| compound | symmetry | system | theory | remark | result |
|---|---|---|---|---|---|
| gas-phase EI fragmentation AgCl(PH₃) + e⁻ → [Ag(PH₃)]⁺ + Cl + 2e⁻ | - | - | ωB97M-V//ωB97X-D3(BJ) | not checked against measurements | thermochemical threshold energy at 0 K 10.05 eV |
| SiF(ads) on TiSi₂(111) (C54 phase, Si termination) with a precoverage of 8.8 Si/nm² | - | supercell area of 1.36 nm² | rev-vdW-DF2 | - | net Bader charge on the adsorbate -0.11 e; work function change on adsorption 0.02 eV; highest harmonic wavenumber of the adsorbate 791 cm-1 |
| iridium | Fm3̄m | freestanding 3.11 nm (111) film, slab of 14 atomic layers, ordered O adlayer (7.8 atoms/nm²) on the top surface, 300 K, transport along [12̄1] | PBEsol + non-self-consistent spin-orbit coupling on rescaled r2SCAN geometries | not checked against measurements | ballistic conductance per width (Fermi level shifted by -0.2 eV) 55.4 G₀/nm; ballistic conductance per width (Fermi level shifted by -0.1 eV) 56.2 G₀/nm; ballistic conductance per width (Fermi level shifted by +0.1 eV) 55.2 G₀/nm; ballistic conductance per width (Fermi level shifted by +0.2 eV) 53.4 G₀/nm |
| Ge(100) (2×1) reconstructed surface with every dimer atom capped by one H | - | SiH4 adsorbed, surface cell area 1.28 nm², p = 10 Pa | transition-state theory on r2SCAN+rVV10 | not checked against measurements | log10 of the equilibrium fractional coverage by the intact molecule, ignoring reactions (250 °C) -8.3 |
| pristine (101) facet of anatase TiO₂ | - | etch step Br2(g) → Br (on 1 O) + Br (on 1 Ti) (Br2 breaking its Br-Br bond), cell area 1.16 nm² | r2SCAN+rVV10 | charges from the smooth valence density | Bader charge of the reacting Ti atom at the transition state 2.28 e; Bader charge of the reacting O atom at the transition state -1.00 e |
| oxygen vacancy (V_O) close to the interface between amorphous Al₂O₃ and amorphous InGaZn₄O₇ | - | site in the amorphous InGaZn₄O₇ film, 6.4 Å off interface 1, bonds to 1 gallium, 1 indium and 2 zinc | HISS | one site in one model; shallow levels aren't counted; a lower structure may be missing | stable charge with the Fermi level at the VBM of amorphous InGaZn4O7 2 e; stable charge with the Fermi level at the CBM of amorphous InGaZn4O7 0.00 e |
| gaseous In(SiCl3)Cl2 | - | name: dichloro(trichlorosilyl)indium | ωB97M-V//ωB97X-D3(BJ) | not checked against measurements | vertical ionization energy 10.40 eV; adiabatic ionization energy 9.61 eV; vertical electron affinity 1.06 eV; adiabatic electron affinity 2.40 eV; anion vertical detachment energy 3.42 eV |
| reaction Ti(C6H6)* → Ti(cyclo[CCHCHCHCHCH])* + H* on Al-terminated γ-TiAl(110) | - | - | harmonic transition-state theory on RPBE//rev-vdW-DF2 | - | log10 of the backward rate constant in s⁻¹ (300 °C, per site at unit coverages) 1.2 |
| the Al adatom on Al-terminated CsCl-type RhAl(210) | - | ideal cut, lowest-energy termination | GGA-PBEsol | the same calculation in r2SCAN missed its lab check on pure metals' adatoms | migration barrier (along [001]) 0.20 eV; activation energy of diffusion, formation plus migration (along [001], stoichiometric crystal at 300 °C) 1.54 eV; migration barrier (across [001]) 1.11 eV; activation energy of diffusion, formation plus migration (across [001], stoichiometric crystal at 300 °C) 2.44 eV |
| dissociative electron attachment to gas-phase NbO₂Cl yielding Cl⁻ and NbO₂ | - | - | ωB97M-V//ωB97X-D3(BJ) | not checked against measurements | thermochemical threshold energy at 0 K 1.21 eV |
| the gas-phase reaction TeEt2 + HF → TeEtF + C2H6 | - | - | CCSD(T)//PBE0-D3(BJ) | not checked against measurements; the barrier from the reactants' complex may be much higher | activation enthalpy at 298 K (one step, from separated reactants) 227.2 kJ/mol |
| 2H-MoSe₂:Nb (P63/mmc, [Nb] = 6.7×10²⁰ cm⁻³, 4.17% of Mo sites) | - | bulk layered material, neutral dopants in a periodic supercell, r2SCAN+rVV10 lattice constants of the pristine host | r2SCAN on r2SCAN+rVV10 geometries | the same calculation in HSE06 missed its lab check | change from spin-orbit coupling in the optical effective mass (undoped host with as many holes in rigid bands) 0.0 % |
| gas-phase elimination of an atomic hydrogen anion from AsHCl₂⁻ to leave AsCl₂ | - | - | ωB97M-V//ωB97X-D3(BJ) | not checked against measurements | dissociation energy at 0 K 3.69 eV |
| [In(CH₃N₅)(OH)(H₂O)₄]²⁺ in aqueous solution | - | octahedral, singlet, ligand bound by 1 ring N, protonated at ring N; ligand, in any protonation state: 5-aminotetrazolate | ωB97M-V/SMD//B3LYP-D4 with no outer waters | - | intrinsic atomic orbital charge on In 1.64 e; intrinsic atomic orbital charge on the 5-aminotetrazolate ligand 0.25 e; mean intrinsic atomic orbital charge per water ligand 0.17 e; intrinsic atomic orbital charge on the hydroxide ligand -0.58 e; intrinsic atomic orbital charge on the most positive H 0.443 e |
| 1T-TiS₂ monolayer, free-standing, with adjacent upper-face and lower-face S vacancies at minimum separation and one Ti atom | - | at the saddle point for penetration through the sheet | r2SCAN+rVV10 | - | deformation energy of the sheet 2.13 eV |
| single Mo adatom on a single pseudomorphic layer of Ir on Ru(0001) | - | - | r2SCAN+rVV10 | this method missed its lab check on metal adatoms; the added element's arrangement is assumed | adsorption energy from the free atom (negative if bound) -4.751 eV |